DFT results

When Al2O3 [Pbca] (at 300 K) is calculated with r²SCAN, the ω at 50% κph accumulation is 142 cm-1 and the ω at 90% κph accumulation is 325 cm-1.
When ZnPrCsTe3 [Cmcm] is calculated with r2SCAN+rVV10, the average phonon frequency of the Cs atoms is 54 cm-1, the average phonon frequency of the Pr atoms is 98 cm-1, the average phonon frequency of the Zn atoms is 119 cm-1 and the average phonon frequency of the Te atoms is 96 cm-1.
When Ca4CeN4 [C2/m] is calculated with r²SCAN (remark: without LO-TO splitting), the highest Γ-point phonon frequency is 498 cm-1.
We ran PBEsol + spin-orbit coupling on Sn2Zr3ScC2 [P3m1] and found that its (1/ρ)(dρ/dT) at room temperature is 0.39 % per K, its electrical resistivity at 77 K is 2.9 μΩ-cm, its electrical resistivity ρ at room temperature of a 8 nm wire oriented along the most favourable of the three axes is 26 μΩ-cm, its current-weighted MFP at room temperature is 8.6 nm, its Drude scattering time τ at room temperature is 15 fs and its κel at room temperature from the Wiedemann–Franz relation is 35 W/(m·K).